Computed values

Compound, Case, Method, Remark, "Adsorption energy, negative when adsorption is favourable [eV]"
"aniline adsorbed on AlN(0001), with three F for every four top Al atoms", "coverage 1.00 per nm², intact", r2SCAN+rVV10, not checked against measurements; the slab has an unscreened polarization field; a bond of the surface opens, -3.61